Simulation summary

With r²SCAN+rVV10, we obtain for the reaction S-S + NH3 → S-NH2 + H-S of one molecule with one S-S bond in amorphous GeS2 (at one 2.02 Å bond picked as typical, with the attacked S bonded to 1 S and 1 Ge, and the leaving S to 1 S and 1 Ge at an angle of 105° to the bond, before the molecule comes) (remark: a learned potential made the glass) a q$_{Bader}$(attacked S) of -0.28 e and an AIM charge on the departing sulfur atom of -0.29 e.